DFT results

formula  space group  case  functional  result
VTaGe2  R-3m  on the lattice of VTaSi2  GGA-PBE  mean NN distance 2.484 Å; average of the 6 shortest interatomic distances from the Ge site 2.515 Å
Mg$_{2}$Zn$_{2}$SSe$_{3}$  P3m1  +1% biaxial strain in the (0001) plane, other dimensions held  GLLB-SC  calculated direct band gap 3.197 eV
InScO$_{3}$  R3m  -  WC  calculated direct band gap 2.199 eV
ZrVN$_{2}$  P$\bar{3}$m1  -4.5% biaxial strain in the (0001) plane, other dimensions held  GGA-PBE  electronic density of states near the Fermi level (within about 0.2 eV) 0.576 states/eV per atom; ⟨v$_{F}$⟩ 3.720 10⁵ m/s